Computed values

According to HSE03, NbNi2V [No. 74] has a theoretical band gap of 0.00 eV.